Simulation summary

Li5Nb8O16 (space group No. 164) / r²SCAN / K0 108 GPa
Al23O7 (space group No. 156) / r2SCAN+rVV10 / K0 119 GPa